crystal  symmetry  case  method  remark  result
MgF2(110) slab  -  reaction Mg* + F* + SiBr4(g) → MgBr* + SiFBr3(g) at a top Mg atom (originally bonded to 5 F), simulation cell with a 1.58 nm² cross-section parallel to the surface  ωB97M-V//r2SCAN+rVV10  not checked against measurements; a state may be metastable  ΔE_uptake of the ligand 0.38 eV
pair of neutral Si and Ga atoms in vacuum  -  lowest-energy state found, classical scattering from the repulsive branch, as a function of c.m. collision energy  scalar-relativistic MP2  not checked against measurements  elastic momentum-transfer cross section Qm at 100 eV 3.06 Å²
gas-phase dissociative ionization e⁻ + GeMe3(NMe2) → GeMe2(NMe2) + CH3⁺ + 2 e⁻  -  -  PBE0-D3(BJ)//ωB97X-D3(BJ)  not checked against measurements  thermochemical onset at 0 K 13.16 eV
reaction CH3C(O)OOH + GeH(GeH3)3 → CH3COOH + GeH(GeH3)2(OGeH3) in aqueous solution  -  in pure water, 1 M undissociated molecules, continuum solvation only  r2SCAN-D4/SMD//B3LYP-D4  checked against only a few measurements  change in Gibbs energy on reaction at 25 °C -322.8 kJ mol⁻¹
bare (0001) surface of α-Al2O3  -  etch step CH3F(g) → CH3 (on 1 O) + F (on 1 Al) (CH3F breaking its C-F bond), simulation cell with a 1.37 nm² cross-section parallel to the surface  rev-vdW-DF2//r2SCAN+rVV10  not checked against measurements  ΔE‡ relative to the adsorbed state 1.09 eV; energy of the transition state relative to the isolated reactants 0.19 eV; energy barrier for the back reaction 1.95 eV
InGaZnO4 in the amorphous state  -  Ga atom (bonded to 4 O; 2.41 Å from the defect) at interstitial H (charge -1; as a hydroxyl; nearest metals Ga at 2.3 Å, In at 2.4 Å, Ga at 2.4 Å, Ga at 2.6 Å and In at 3.0 Å)  r2SCAN  such values missed their lab check; a learned potential made the glass; metals trap two of the electrons, and in HSE06 such forms are almost never as stable as charge +1; includes a lasting rearrangement of the glass  C_Q(⁷¹Ga) 18.7 MHz; EFG asymmetry parameter η 0.52
(0001) face of AlN with three quarters of its outermost aluminum atoms bound to OH and the remainder to H2O  -  surface O atom (bonded to 2 H and Al; donating an H bond to Cl, donating an H bond to O; level with the adsorbate-free surface's top heavy atom) beside intact adsorbed HfCl4, adsorbate coverage of 1.00 per nm²  r2SCAN on r2SCAN+rVV10 geometries  the slab has an unscreened polarization field; the surface is metastable, as it has a lower form; at best metastable, as a reacted form is lower; a bond of the surface opens  ground-state QTAIM charge of O -1.45 e; final-state Bader charge of O, including the core-hole charge -0.90 e
quartz (silica)  P3_221, no. 154  Cr incorporated on the Si sublattice (Cr_Si), charge 0, spin 1, about C2 symmetry, nucleus: O with 2 Si at 1.61 to 1.62 Å, 3.53 Å from the atom with the most spin, mean of 2 alike  r2SCAN on HSE06 geometries  -  e²qQ/h for ¹⁷O -5.18 MHz; spin-up minus spin-down electron count in the atom's Voronoi cell 0.001 electrons
lone Ir adatom on stepped Ru(0001) at the B step (triangular microfacet)  -  -  transition-state theory on PBEsol  the same calculation in r2SCAN+rVV10 missed its lab check on barriers  single-path hop rate of a step-attached adatom along the step foot at 25 °C 0.0080 s⁻¹; single-path hop rate of a step-attached adatom along the step foot at 100 °C 5.7 s⁻¹; single-path hop rate of a step-attached adatom along the step foot at 250 °C 10000 s⁻¹; single-path hop rate of a step-attached adatom along the step foot at 400 °C 630000 s⁻¹
silicon-I  -  Be at a substitutional site (Be_Si), -2 charge state, 1 × 10²⁰ defects per cm³, excluding phonon scattering by free carriers  PBEsol (partly with r2SCAN force constants) + T-matrix and Boltzmann transport  the same calculation in r2SCAN missed its lab check on dopants that give free carriers  lattice thermal conductivity κL at 300 K in the mass-only approximation for defect scattering 117 W/m-K; κL (300 K, defect IFC perturbation only) 109 W/m-K
gas-phase dissociation ZrCp(OH)2⁺ → Zr(OH)2⁺ + Cp  -  -  ωB97M-V//ωB97X-D3(BJ)  not checked against measurements  dissociation energy at 0 K 4.80 eV
single-layer NbOBr2 with the NbOI2-type structure  -  polar initial guess, then relaxed  r2SCAN+rVV10  -  lattice constant along the metal-oxygen chain axis 3.869 Å; lattice constant along the halogen-bridged axis 6.999 Å; metal dimerization (long minus short metal-metal distance across the halogen bridges) 0.998 Å
lutetium and niobium co-doped HfO2, antipolar orthorhombic phase (Pbca), at 3.12% and 3.12% of cation sites, respectively  -  zero stress, one Hf30LuNbO64 special quasirandom structure (SQS)  r2SCAN+rVV10  not checked against measurements  calculated Eg (counting any defect levels) 3.59 eV
CO/Mo3Si(110) adlayer system with Si termination  -  1.35 nm² of surface per periodic cell  rev-vdW-DF2  not checked against measurements  mean adsorption energy (per adsorbate, negative for favorable adsorption) at a surface density of 0.7 nm⁻² -1.69 eV; mean adsorption energy (per adsorbate, negative for favorable adsorption) at a surface density of 3.0 nm⁻² -1.69 eV; mean adsorption energy (per adsorbate, negative for favorable adsorption) at a surface density of 5.9 nm⁻² -1.66 eV; mean adsorption energy (per adsorbate, negative for favorable adsorption) at a surface density of 11.8 nm⁻² -1.15 eV
polar orthorhombic hafnia  Pca2_1, no. 29  interstitial Fe diffusion, path: the lowest for long-range travel along one line, charge 0  r2SCAN  the supercell may bias an open shell's anisotropy; not checked against measurements  lowest principal value of the migration dipole tensor, P_saddle − ⟨P_ground⟩ with the ground state averaged over its orientations (positive when it dilates the lattice) -4.9 eV; intermediate principal value of the saddle-point elastic dipole tensor relative to the orientation-averaged ground state (positive = expansive) -1.6 eV; largest eigenvalue of ΔPij = Pij(saddle) − ⟨Pij(ground state)⟩ averaged over orientations (positive for lattice expansion) 14.2 eV
1,3-cyclohexadiene adsorbed on Ir(111)  -  chd: 1,3-cyclohexadiene  optB88-vdW//rev-vdW-DF2  the same calculation in rev-vdW-DF2 missed its lab check on binding energies  G_ads (harmonic), 10 Pa, 200 °C -0.96 eV; G_ads (harmonic), 10 Pa, 300 °C -0.67 eV; G_ads (harmonic), 10 Pa, 400 °C -0.37 eV